First-principles data

Within r2SCAN meta-GGA, the (110) surface of zinc-blende BeSe [F-43m] (remark: on (110), nearest to Be and Se) is found to have a barrier to splitting gaseous H2 in r2SCAN of 1.133 eV, an energy of H2's fragments side by side in r2SCAN of 1.07 eV and a transition-state energy for splitting H2 in r2SCAN of 1.13 eV.